Relaxed structures from a DFT study of the reaction O-Sb(OEt)2* + H2O → O-Sb(OH)(OEt)* + EtOH (co-reactant's ligand exchange; following O-H* + Sb(OEt)3 → O-Sb(OEt)2* + EtOH; the grafted Sb is bonded to one O of the surface) on α-cristobalite SiO2(101) with 4.9 single silanols per nm²

They can include metastable forms and reference structures, such as a clean host or a free molecule. Learned potentials proposed many of the starting structures, and made any amorphous part.

A slab (C4H27O67SbSi32), relaxed in r2SCAN+rVV10 with the first 40 atoms held:
131
Lattice="12.8567 0 0 -2.0524 12.6918 0 0 0 25" pbc="T T F"
H 7.08 2.814 6
H 3.353 5.987 6
H -0.375 9.16 6
H 8.755 12.333 6
H 1.73 0.184 6.474
H 10.859 3.357 6.474
H 7.132 6.53 6.474
H 3.405 9.703 6.474
O 5.86 1.102 7.332
O 2.133 4.275 7.332
O 11.262 7.448 7.332
O 7.535 10.621 7.332
Si 6.589 2.542 7.355
Si 2.862 5.715 7.355
Si -0.866 8.888 7.355
Si 8.264 12.061 7.355
Si 2.254 0.295 7.843
O 9.267 0.518 7.774
Si 11.383 3.467 7.843
O 5.539 3.691 7.774
Si 7.656 6.64 7.843
O 1.812 6.864 7.774
Si 3.929 9.813 7.843
O 10.941 10.037 7.774
O 0 2.816 7.898
O 9.129 5.989 7.898
O 5.402 9.162 7.898
O 1.675 12.335 7.898
Si 5.232 0.017 8.345
O 2.383 1.84 8.29
Si 1.505 3.19 8.345
O 11.512 5.013 8.29
Si 10.634 6.363 8.345
O 7.785 8.186 8.29
Si 6.907 9.536 8.345
O 4.058 11.358 8.29
O 7.806 2.577 8.414
O 4.078 5.75 8.414
O 0.351 8.923 8.414
O 9.481 12.096 8.414
Si 9.099 1.718 8.848
Si 5.383 4.895 8.85
O 10.409 2.667 8.867
O 6.682 5.851 8.863
Si 1.651 8.067 8.854
O 2.954 9.021 8.863
Si 10.777 11.237 8.852
O -0.775 12.192 8.865
O 5.235 0.644 9.837
O 1.502 3.78 9.849
O 10.677 7.005 9.823
O 6.976 10.184 9.814
O 8.835 1.142 10.33
O 10.56 10.656 10.342
O 5.224 4.335 10.358
O 1.476 7.51 10.362
O 9.335 5.254 11.229
O 5.515 8.482 11.17
Si 6.3 9.896 11.238
Si 4.619 0.399 11.308
Si 0.909 3.568 11.334
Si 10.042 6.71 11.27
O 1.749 11.694 11.289
O 0.158 2.144 11.444
O 8.962 7.861 11.619
O 5.266 11.085 11.568
O 3.648 1.623 11.712
O -0.102 4.781 11.673
Si 9.414 1.276 11.834
O 10.877 0.612 11.882
Si 5.751 4.551 11.875
Si 1.971 7.716 11.892
Si 11.065 10.816 11.871
O -0.315 10.185 12.031
O 7.221 3.931 12.105
O 3.45 7.104 12.113
O 9.561 2.825 12.271
O 5.852 6.115 12.269
Si 4.997 7.48 12.337
O 2.082 9.275 12.305
O -1.679 12.361 12.318
O 5.817 0.375 12.398
Si 12.348 1.026 12.42
O 2.122 3.649 12.404
Si 8.781 4.233 12.366
O 11.199 6.774 12.395
O 7.443 9.889 12.382
Si 1.197 10.631 12.386
Si 8.754 9.011 12.742
Si 5.076 12.191 12.732
O 8.404 0.487 12.828
Si 3.44 2.801 12.802
O 4.723 3.78 12.847
Si -0.334 5.931 12.796
O 10.038 9.986 12.813
O 0.942 6.925 12.854
O 9.008 4.916 13.831
O 5.22 8.224 13.781
O 1.302 11.309 13.84
O 12.187 1.526 13.936
H 6.123 8.165 14.129
H 5.047 10.465 14.136
O 4.83 11.409 14.147
H 9.916 4.883 14.166
O -0.679 5.288 14.241
O 8.395 8.311 14.172
O 3.133 2.24 14.291
H 8.752 7.428 14.321
H -0.067 2.138 14.398
H 6.646 2.003 14.478
H -0.053 4.653 14.637
H 3.731 1.563 14.721
H 1.793 2.94 15.041
H -1.437 10.576 15.023
H 1.747 0.101 15.217
O 0.902 3.271 15.318
O 4.663 0.48 15.437
C 6.331 2.228 15.498
H 5.584 3.022 15.454
H 10.276 11.855 15.451
Sb 2.196 11.23 15.572
C -1.719 11.284 15.803
H 7.197 2.604 16.047
C -0.566 12.212 16.108
H 6.562 0.228 16.245
C 5.784 0.996 16.182
H 0.838 3.115 16.264
O 0.559 11.46 16.583
H 10.854 10.718 16.692
H 1.217 0.226 16.903
H 5.455 1.234 17.2

A slab (C4H27O67SbSi32), relaxed in r2SCAN+rVV10 with the first 40 atoms held:
131
Lattice="12.8567 0 0 -2.0524 12.6918 0 0 0 25" pbc="T T F"
H 7.08 2.814 6
H 3.353 5.987 6
H -0.375 9.16 6
H 8.755 12.333 6
H 1.73 0.184 6.474
H 10.859 3.357 6.474
H 7.132 6.53 6.474
H 3.405 9.703 6.474
O 5.86 1.102 7.332
O 2.133 4.275 7.332
O 11.262 7.448 7.332
O 7.535 10.621 7.332
Si 6.589 2.542 7.355
Si 2.862 5.715 7.355
Si -0.866 8.888 7.355
Si 8.264 12.061 7.355
Si 2.254 0.295 7.843
O 9.267 0.518 7.774
Si 11.383 3.467 7.843
O 5.539 3.691 7.774
Si 7.656 6.64 7.843
O 1.812 6.864 7.774
Si 3.929 9.813 7.843
O 10.941 10.037 7.774
O 0 2.816 7.898
O 9.129 5.989 7.898
O 5.402 9.162 7.898
O 1.675 12.335 7.898
Si 5.232 0.017 8.345
O 2.383 1.84 8.29
Si 1.505 3.19 8.345
O 11.512 5.013 8.29
Si 10.634 6.363 8.345
O 7.785 8.186 8.29
Si 6.907 9.536 8.345
O 4.058 11.358 8.29
O 7.806 2.577 8.414
O 4.078 5.75 8.414
O 0.351 8.923 8.414
O 9.481 12.096 8.414
Si 1.645 8.065 8.846
Si 10.781 11.24 8.847
Si 9.109 1.72 8.854
O 10.407 2.679 8.861
Si 5.377 4.89 8.852
O 6.677 5.851 8.866
O 2.957 9.011 8.868
O -0.773 12.192 8.864
O 5.257 0.667 9.823
O 1.548 3.854 9.808
O 10.661 7.012 9.823
O 6.9 10.116 9.853
O 5.197 4.296 10.344
O 1.392 7.492 10.334
O 10.575 10.668 10.342
O 8.963 1.149 10.36
O 0.165 2.123 11.202
O 9.219 5.343 11.229
O 1.905 11.616 11.246
Si 4.655 0.386 11.295
Si 0.908 3.56 11.25
Si 10.024 6.746 11.276
Si 6.339 9.95 11.355
O 5.537 8.547 11.501
O -0.148 4.73 11.604
O 3.59 1.541 11.677
O 9.015 7.943 11.666
O 5.351 11.172 11.697
Si 1.939 7.634 11.845
Si -1.696 10.854 11.84
Si 9.48 1.374 11.882
Si 5.693 4.467 11.875
O 3.412 6.97 11.927
O -0.225 10.212 11.953
O 10.952 0.755 12.124
O 7.178 3.876 12.095
O 9.599 2.945 12.243
O -1.576 12.41 12.25
O 5.793 6.032 12.279
O 2.107 9.175 12.301
Si 1.301 10.584 12.344
O 5.845 0.461 12.385
Si 12.508 1.102 12.358
O 2.08 3.6 12.354
Si 8.713 4.288 12.356
O 11.198 6.736 12.388
Si 4.903 7.369 12.389
O 7.574 10.002 12.398
Si 3.362 2.706 12.787
O 4.664 3.677 12.837
Si -0.354 5.853 12.75
O 0.935 6.832 12.833
Si 8.868 9.111 12.778
O 10.162 10.069 12.838
Si 5.11 12.324 12.818
O 8.439 0.629 12.861
O -0.101 1.799 13.812
O 8.888 4.975 13.827
O 1.425 11.282 13.779
O 4.895 7.883 13.95
H 0.819 1.797 14.124
O 2.941 2.116 14.226
H 9.785 4.956 14.185
O -0.694 5.134 14.171
H -0.375 4.231 14.288
H 8.639 7.519 14.341
O 8.625 8.479 14.259
O 4.817 11.704 14.277
H 4.551 7.25 14.587
H 3.527 1.478 14.713
H 6.474 1.991 14.671
H 5.471 11.077 14.694
H 5.807 9.102 14.912
H -0.459 12.335 14.951
H 7.185 9.643 15.251
O 6.246 9.823 15.398
H 5.306 3.009 15.522
H 10.903 10.434 15.534
O 4.475 0.449 15.565
Sb 2.203 11.172 15.568
C 6.079 2.251 15.655
H 10.115 11.988 15.852
C -0.602 12.045 15.998
H 6.888 2.686 16.246
C 10.932 11.33 16.157
C 5.528 1.03 16.353
O 0.458 11.181 16.424
H 6.327 0.296 16.501
H 1.477 0.265 16.605
H 10.776 11.036 17.196
H 5.124 1.297 17.336

A slab (C4H27O67SbSi32), relaxed in r2SCAN+rVV10 with the first 40 atoms held:
131
Lattice="12.8567 0 0 -2.0524 12.6918 0 0 0 25" pbc="T T F"
H 7.08 2.814 6
H 3.353 5.987 6
H -0.375 9.16 6
H 8.755 12.333 6
H 1.73 0.184 6.474
H 10.859 3.357 6.474
H 7.132 6.53 6.474
H 3.405 9.703 6.474
O 5.86 1.102 7.332
O 2.133 4.275 7.332
O 11.262 7.448 7.332
O 7.535 10.621 7.332
Si 6.589 2.542 7.355
Si 2.862 5.715 7.355
Si -0.866 8.888 7.355
Si 8.264 12.061 7.355
Si 2.254 0.295 7.843
O 9.267 0.518 7.774
Si 11.383 3.467 7.843
O 5.539 3.691 7.774
Si 7.656 6.64 7.843
O 1.812 6.864 7.774
Si 3.929 9.813 7.843
O 10.941 10.037 7.774
O 0 2.816 7.898
O 9.129 5.989 7.898
O 5.402 9.162 7.898
O 1.675 12.335 7.898
Si 5.232 0.017 8.345
O 2.383 1.84 8.29
Si 1.505 3.19 8.345
O 11.512 5.013 8.29
Si 10.634 6.363 8.345
O 7.785 8.186 8.29
Si 6.907 9.536 8.345
O 4.058 11.358 8.29
O 7.806 2.577 8.414
O 4.078 5.75 8.414
O 0.351 8.923 8.414
O 9.481 12.096 8.414
Si 9.109 1.722 8.849
Si 1.644 8.062 8.849
Si 10.778 11.239 8.843
O 10.409 2.678 8.862
Si 5.378 4.892 8.858
O 6.68 5.849 8.862
O 2.952 9.014 8.868
O -0.771 12.188 8.867
O 5.266 0.65 9.826
O 1.566 3.832 9.823
O 10.675 7.02 9.816
O 6.891 10.127 9.854
O 1.38 7.478 10.328
O 10.541 10.669 10.334
O 8.963 1.147 10.353
O 5.209 4.315 10.359
O 0.215 2.08 11.209
O 9.268 5.315 11.207
Si 4.673 0.37 11.296
Si 0.944 3.525 11.272
Si 10.052 6.728 11.267
O 1.93 11.598 11.294
Si 6.349 9.904 11.361
O 5.581 8.493 11.471
O -0.121 4.679 11.641
O 3.602 1.518 11.666
O 9.026 7.907 11.667
Si 1.972 7.592 11.829
Si -1.701 10.819 11.82
O 5.358 11.116 11.767
Si 9.507 1.369 11.864
Si 5.716 4.491 11.891
O 3.443 6.946 11.851
O -0.229 10.168 11.861
O 10.974 0.735 12.089
O 7.205 3.888 12.082
O 9.622 2.932 12.244
Si 8.742 4.283 12.345
O 5.804 6.037 12.333
O 2.109 9.14 12.288
Si 1.279 10.522 12.315
O -1.563 12.365 12.268
O 5.873 0.469 12.373
Si 12.528 1.063 12.352
O 2.102 3.545 12.4
O 11.235 6.725 12.369
Si 4.893 7.378 12.441
O 7.596 9.975 12.396
O 8.476 0.614 12.848
Si 3.415 2.677 12.787
O 4.709 3.643 12.836
Si -0.329 5.837 12.754
O 0.971 6.795 12.827
Si 8.881 9.073 12.776
O 10.186 10.02 12.837
Si 5.14 12.331 12.806
O -0.112 1.753 13.817
O 8.929 4.979 13.811
O 1.297 11.166 13.795
O 4.681 7.875 13.942
H 0.802 1.759 14.136
O 3.073 2.018 14.232
H 9.833 4.978 14.154
O -0.706 5.155 14.187
H -0.356 4.273 14.349
H 8.602 7.471 14.315
O 8.641 8.432 14.256
O 4.887 11.756 14.309
H 5.291 8.453 14.471
H 3.644 1.301 14.568
H 4.181 12.243 14.791
H -0.453 12.428 14.941
H 7.098 9.318 15.131
H 5.932 10.356 15.06
O 6.176 9.475 15.385
H 10.767 10.612 15.419
O 4.71 0.028 15.523
Sb 1.943 10.831 15.593
H 10.041 12.209 15.657
H 5.362 2.594 15.775
H 6.812 1.604 16.013
C 10.794 11.513 16.034
C -0.697 12.156 15.972
C 5.866 1.912 16.462
O 0.284 11.242 16.492
H 1.393 0.373 16.584
C 4.998 0.712 16.763
H 10.541 11.244 17.06
H 4.052 1.013 17.224
H 6.087 2.456 17.382
H 5.509 0.033 17.457

A slab (C2H21O66SbSi32), relaxed in r2SCAN+rVV10 with the first 40 atoms held:
122
Lattice="12.8567 0 0 -2.0524 12.6918 0 0 0 25" pbc="T T F"
H 7.08 2.814 6
H 3.353 5.987 6
H -0.375 9.16 6
H 8.755 12.333 6
H 1.73 0.184 6.474
H 10.859 3.357 6.474
H 7.132 6.53 6.474
H 3.405 9.703 6.474
O 5.86 1.102 7.332
O 2.133 4.275 7.332
O 11.262 7.448 7.332
O 7.535 10.621 7.332
Si 6.589 2.542 7.355
Si 2.862 5.715 7.355
Si -0.866 8.888 7.355
Si 8.264 12.061 7.355
Si 2.254 0.295 7.843
O 9.267 0.518 7.774
Si 11.383 3.467 7.843
O 5.539 3.691 7.774
Si 7.656 6.64 7.843
O 1.812 6.864 7.774
Si 3.929 9.813 7.843
O 10.941 10.037 7.774
O 0 2.816 7.898
O 9.129 5.989 7.898
O 5.402 9.162 7.898
O 1.675 12.335 7.898
Si 5.232 0.017 8.345
O 2.383 1.84 8.29
Si 1.505 3.19 8.345
O 11.512 5.013 8.29
Si 10.634 6.363 8.345
O 7.785 8.186 8.29
Si 6.907 9.536 8.345
O 4.058 11.358 8.29
O 7.806 2.577 8.414
O 4.078 5.75 8.414
O 0.351 8.923 8.414
O 9.481 12.096 8.414
Si 10.775 11.238 8.848
Si 9.109 1.72 8.852
O 10.408 2.678 8.864
Si 5.378 4.892 8.855
O 6.681 5.848 8.863
Si 1.65 8.065 8.853
O 2.953 9.02 8.864
O -0.773 12.187 8.866
O 5.236 0.641 9.837
O 1.529 3.835 9.819
O 10.666 7.007 9.822
O 6.934 10.173 9.826
O 10.522 10.666 10.336
O 8.944 1.147 10.355
O 5.194 4.325 10.357
O 1.461 7.488 10.352
O 0.139 2.12 11.236
O 9.225 5.317 11.216
O 5.49 8.495 11.235
Si 4.595 0.398 11.3
Si 0.88 3.562 11.265
Si 10 6.738 11.259
Si 6.277 9.91 11.269
O 1.771 11.665 11.281
O -0.171 4.742 11.608
O 8.967 7.93 11.604
O 5.26 11.112 11.624
O 3.589 1.603 11.672
Si 9.435 1.354 11.885
Si 5.679 4.522 11.892
Si 1.936 7.676 11.889
Si 11.06 10.826 11.852
O -0.33 10.173 11.963
O 10.907 0.75 12.143
O 7.155 3.915 12.123
O 3.416 7.078 12.12
O 9.535 2.917 12.276
O 5.797 6.087 12.282
O 2.04 9.232 12.304
O -1.651 12.379 12.275
O 5.786 0.419 12.403
Si 12.465 1.091 12.381
O 2.046 3.615 12.378
Si 8.7 4.294 12.366
O 11.159 6.753 12.387
Si 4.958 7.462 12.373
O 7.438 9.926 12.397
Si 1.179 10.601 12.358
Si -0.384 5.878 12.745
Si 5.06 12.26 12.745
O 8.383 0.562 12.826
Si 3.353 2.753 12.798
O 4.643 3.734 12.848
O 0.896 6.863 12.828
Si 8.754 9.053 12.752
O 10.035 10.037 12.83
O -0.147 1.779 13.839
O 8.921 5 13.821
O 5.167 8.165 13.833
O 1.244 11.268 13.812
H 0.774 1.794 14.146
O 2.958 2.134 14.232
H 9.823 4.951 14.168
O -0.742 5.173 14.169
H 6.06 8.094 14.196
O 8.414 8.333 14.173
O 4.79 11.572 14.206
H 8.75 7.439 14.303
H 5.126 10.676 14.322
H -0.345 4.314 14.35
H 3.552 1.509 14.712
H -0.478 12.547 14.97
H 5.442 0.511 15.364
H 10.828 10.673 15.462
O 4.508 0.39 15.576
Sb 2.029 11.144 15.599
H 10.042 12.235 15.744
C -0.686 12.265 16.006
C 10.834 11.566 16.09
O 0.341 11.391 16.498
H 1.376 0.483 16.615
H 10.619 11.269 17.117

A slab (C2H21O66SbSi32), relaxed in r2SCAN+rVV10 with the first 40 atoms held:
122
Lattice="12.8567 0 0 -2.0524 12.6918 0 0 0 25" pbc="T T F"
H 7.08 2.814 6
H 3.353 5.987 6
H -0.375 9.16 6
H 8.755 12.333 6
H 1.73 0.184 6.474
H 10.859 3.357 6.474
H 7.132 6.53 6.474
H 3.405 9.703 6.474
O 5.86 1.102 7.332
O 2.133 4.275 7.332
O 11.262 7.448 7.332
O 7.535 10.621 7.332
Si 6.589 2.542 7.355
Si 2.862 5.715 7.355
Si -0.866 8.888 7.355
Si 8.264 12.061 7.355
Si 2.254 0.295 7.843
O 9.267 0.518 7.774
Si 11.383 3.467 7.843
O 5.539 3.691 7.774
Si 7.656 6.64 7.843
O 1.812 6.864 7.774
Si 3.929 9.813 7.843
O 10.941 10.037 7.774
O 0 2.816 7.898
O 9.129 5.989 7.898
O 5.402 9.162 7.898
O 1.675 12.335 7.898
Si 5.232 0.017 8.345
O 2.383 1.84 8.29
Si 1.505 3.19 8.345
O 11.512 5.013 8.29
Si 10.634 6.363 8.345
O 7.785 8.186 8.29
Si 6.907 9.536 8.345
O 4.058 11.358 8.29
O 7.806 2.577 8.414
O 4.078 5.75 8.414
O 0.351 8.923 8.414
O 9.481 12.096 8.414
Si 9.109 1.721 8.85
Si 10.773 11.237 8.847
O 10.408 2.679 8.862
Si 5.378 4.891 8.85
O 6.679 5.848 8.863
Si 1.651 8.065 8.853
O 2.953 9.022 8.864
O -0.774 12.185 8.867
O 5.243 0.635 9.837
O 1.542 3.828 9.825
O 10.683 7.011 9.818
O 6.899 10.178 9.83
O 5.194 4.296 10.341
O 10.503 10.659 10.33
O 8.952 1.15 10.352
O 1.474 7.49 10.355
O 0.165 2.096 11.231
O 9.227 5.32 11.189
Si 4.617 0.387 11.304
Si 0.902 3.539 11.272
Si 10.013 6.733 11.251
O 5.494 8.511 11.28
Si 6.281 9.927 11.298
O 1.791 11.654 11.297
O -0.153 4.713 11.622
O 8.986 7.924 11.598
O 3.601 1.589 11.667
O 5.275 11.119 11.714
Si 11.063 10.805 11.838
Si 9.456 1.37 11.876
Si 5.697 4.506 11.866
Si 1.946 7.671 11.893
O -0.326 10.147 11.907
O 10.922 0.747 12.125
O 7.173 3.895 12.092
O 3.423 7.07 12.14
O 5.814 6.073 12.224
O 9.579 2.937 12.252
Si 8.712 4.294 12.339
O 2.036 9.225 12.325
Si 1.166 10.587 12.345
O -1.638 12.355 12.266
O 5.799 0.417 12.406
Si 12.481 1.068 12.37
O 2.058 3.581 12.399
O 11.168 6.726 12.384
Si 4.974 7.442 12.385
O 7.478 9.931 12.386
Si -0.372 5.859 12.745
O 8.399 0.62 12.83
Si 3.386 2.738 12.795
O 4.665 3.73 12.837
O 0.902 6.851 12.823
Si 8.774 9.042 12.751
O 10.065 10.014 12.84
Si 5.092 12.299 12.811
O -0.129 1.748 13.833
O 8.914 5.012 13.793
O 1.151 11.267 13.801
O 5.176 8.054 13.877
H 0.789 1.747 14.142
O 3.046 2.108 14.245
H 9.809 4.956 14.155
O -0.711 5.163 14.181
H 8.689 7.38 14.24
H 6.091 8.189 14.159
O 8.431 8.306 14.163
H -0.357 4.28 14.329
O 4.94 11.772 14.333
H 4.444 10.967 14.577
H 3.701 1.529 14.691
H 2.725 7.59 14.784
H 5.515 0.101 15.162
O 3.141 10.159 15.532
O 4.636 0.277 15.55
Sb 1.558 11.309 15.691
C 2.402 7.846 15.79
H 1.342 8.116 15.756
H 4.302 8.698 16.327
C 3.247 8.971 16.339
H 2.499 6.958 16.418
H 2.974 9.202 17.376

A slab (C2H21O66SbSi32), relaxed in r2SCAN+rVV10 with the first 40 atoms held:
122
Lattice="12.8567 0 0 -2.0524 12.6918 0 0 0 25" pbc="T T F"
H 7.08 2.814 6
H 3.353 5.987 6
H -0.375 9.16 6
H 8.755 12.333 6
H 1.73 0.184 6.474
H 10.859 3.357 6.474
H 7.132 6.53 6.474
H 3.405 9.703 6.474
O 5.86 1.102 7.332
O 2.133 4.275 7.332
O 11.262 7.448 7.332
O 7.535 10.621 7.332
Si 6.589 2.542 7.355
Si 2.862 5.715 7.355
Si -0.866 8.888 7.355
Si 8.264 12.061 7.355
Si 2.254 0.295 7.843
O 9.267 0.518 7.774
Si 11.383 3.467 7.843
O 5.539 3.691 7.774
Si 7.656 6.64 7.843
O 1.812 6.864 7.774
Si 3.929 9.813 7.843
O 10.941 10.037 7.774
O 0 2.816 7.898
O 9.129 5.989 7.898
O 5.402 9.162 7.898
O 1.675 12.335 7.898
Si 5.232 0.017 8.345
O 2.383 1.84 8.29
Si 1.505 3.19 8.345
O 11.512 5.013 8.29
Si 10.634 6.363 8.345
O 7.785 8.186 8.29
Si 6.907 9.536 8.345
O 4.058 11.358 8.29
O 7.806 2.577 8.414
O 4.078 5.75 8.414
O 0.351 8.923 8.414
O 9.481 12.096 8.414
Si 5.378 4.891 8.849
Si 10.772 11.236 8.846
Si 9.108 1.72 8.852
O 10.408 2.677 8.862
O 6.679 5.848 8.864
Si 1.651 8.066 8.856
O 2.953 9.021 8.864
O -0.774 12.184 8.867
O 5.246 0.639 9.835
O 1.541 3.821 9.829
O 10.684 7.008 9.82
O 6.906 10.186 9.825
O 5.194 4.293 10.338
O 10.492 10.654 10.324
O 8.944 1.148 10.354
O 1.479 7.503 10.364
O 0.155 2.097 11.239
O 9.252 5.301 11.198
O 5.514 8.494 11.249
Si 4.617 0.38 11.299
Si 0.903 3.534 11.278
Si 10.023 6.723 11.256
Si 6.289 9.917 11.289
O 1.791 11.648 11.275
O -0.139 4.718 11.632
O 8.986 7.906 11.606
O 3.602 1.581 11.668
O 5.267 11.093 11.711
Si 11.06 10.797 11.829
Si 9.448 1.351 11.881
Si 5.702 4.499 11.861
Si 1.955 7.686 11.903
O -0.328 10.138 11.878
O 10.917 0.728 12.119
O 7.18 3.89 12.083
O 3.435 7.089 12.142
O 5.819 6.065 12.222
O 9.572 2.914 12.272
Si 8.719 4.28 12.344
O 2.033 9.24 12.344
Si 1.154 10.598 12.334
O -1.639 12.348 12.256
O 5.797 0.4 12.403
Si 12.474 1.056 12.368
O 2.06 3.566 12.406
O 11.183 6.733 12.383
Si 4.992 7.441 12.369
O 7.483 9.922 12.379
O 8.396 0.585 12.832
Si 3.393 2.73 12.796
O 4.671 3.723 12.831
Si -0.358 5.867 12.753
O 0.918 6.858 12.835
Si 8.777 9.033 12.751
O 10.07 10.003 12.835
Si 5.083 12.272 12.807
O -0.143 1.726 13.836
O 8.911 5.002 13.798
O 5.217 8.077 13.847
O 1.105 11.306 13.773
H 6.131 8.194 14.141
H 0.771 1.719 14.153
H 9.802 4.945 14.168
O -0.705 5.179 14.19
O 8.428 8.307 14.167
O 3.073 2.103 14.252
H 8.693 7.383 14.256
O 4.911 11.729 14.326
H -0.338 4.304 14.353
H 4.416 10.919 14.543
H 3.755 1.555 14.696
H 3.392 8.209 15.146
H 5.554 0.056 15.153
H 1.669 8.569 15.154
O 4.69 0.291 15.547
O 2.978 10.151 15.582
C 2.615 8.754 15.68
Sb 1.482 11.417 15.675
C 2.528 8.304 17.121
H 2.295 7.237 17.165
H 3.476 8.473 17.632
H 1.744 8.839 17.664

A slab (C2H21O66SbSi32), relaxed in r2SCAN+rVV10 with the first 40 atoms held:
122
Lattice="12.8567 0 0 -2.0524 12.6918 0 0 0 25" pbc="T T F"
H 7.08 2.814 6
H 3.353 5.987 6
H -0.375 9.16 6
H 8.755 12.333 6
H 1.73 0.184 6.474
H 10.859 3.357 6.474
H 7.132 6.53 6.474
H 3.405 9.703 6.474
O 5.86 1.102 7.332
O 2.133 4.275 7.332
O 11.262 7.448 7.332
O 7.535 10.621 7.332
Si 6.589 2.542 7.355
Si 2.862 5.715 7.355
Si -0.866 8.888 7.355
Si 8.264 12.061 7.355
Si 2.254 0.294 7.843
O 9.266 0.518 7.774
Si 11.383 3.467 7.843
O 5.539 3.691 7.774
Si 7.656 6.64 7.843
O 1.812 6.864 7.774
Si 3.929 9.813 7.843
O 10.942 10.037 7.774
O 0 2.816 7.898
O 9.129 5.989 7.898
O 5.402 9.162 7.898
O 1.675 12.335 7.898
Si 5.232 0.017 8.345
O 2.383 1.84 8.29
Si 1.505 3.19 8.345
O 11.512 5.013 8.29
Si 10.634 6.363 8.345
O 7.785 8.186 8.29
Si 6.907 9.536 8.345
O 4.058 11.358 8.29
O 7.806 2.577 8.414
O 4.078 5.75 8.414
O 0.351 8.923 8.414
O 9.48 12.096 8.414
Si 9.109 1.721 8.85
Si 10.775 11.238 8.848
O 10.408 2.679 8.864
Si 5.378 4.891 8.854
O 6.679 5.848 8.863
Si 1.65 8.064 8.854
O 2.952 9.021 8.864
O -0.774 12.188 8.866
O 5.238 0.644 9.836
O 1.529 3.842 9.816
O 10.664 7.011 9.821
O 6.923 10.17 9.83
O 8.952 1.141 10.35
O 10.525 10.666 10.336
O 5.198 4.307 10.35
O 1.465 7.485 10.352
O 0.137 2.135 11.236
O 9.205 5.342 11.218
Si 4.591 0.407 11.297
Si 0.88 3.576 11.263
Si 9.995 6.755 11.259
O 5.48 8.517 11.269
Si 6.273 9.927 11.282
O 1.772 11.673 11.28
O -0.168 4.758 11.606
O 8.975 7.958 11.603
O 5.271 11.141 11.642
O 3.584 1.612 11.664
Si 11.068 10.836 11.849
Si 9.45 1.369 11.875
Si 5.684 4.515 11.883
Si 1.942 7.677 11.888
O -0.324 10.176 11.962
O 10.916 0.756 12.145
O 7.16 3.906 12.125
O 3.417 7.071 12.129
O 9.557 2.936 12.239
O 5.805 6.084 12.244
O 2.05 9.236 12.291
O -1.636 12.391 12.259
O 5.778 0.436 12.405
Si 12.475 1.099 12.378
O 2.047 3.629 12.375
Si 8.703 4.3 12.36
O 11.153 6.761 12.389
Si 4.961 7.452 12.384
O 7.442 9.948 12.404
Si 1.186 10.602 12.354
Si -0.386 5.891 12.744
Si 5.065 12.301 12.749
O 8.39 0.599 12.824
Si 3.352 2.762 12.793
O 4.647 3.736 12.846
O 0.893 6.878 12.829
Si 8.76 9.077 12.754
O 10.041 10.061 12.835
O -0.134 1.775 13.84
O 8.93 4.982 13.823
O 1.253 11.263 13.81
O 5.173 8.097 13.864
H 0.79 1.802 14.138
O 2.951 2.139 14.225
H 9.836 4.938 14.16
O -0.745 5.187 14.169
H 6.076 8.058 14.205
O 8.417 8.363 14.177
O 4.782 11.659 14.229
H 8.801 7.496 14.344
H -0.325 4.345 14.368
H 5.337 10.92 14.497
H 3.542 1.512 14.707
H -0.503 12.505 14.94
H 5.432 0.514 15.317
H 10.795 10.668 15.538
O 4.507 0.399 15.567
Sb 2.03 11.152 15.601
H 10.031 12.247 15.782
C -0.692 12.265 15.991
C 10.824 11.583 16.133
O 0.338 11.401 16.494
H 1.391 0.507 16.563
H 10.632 11.326 17.175
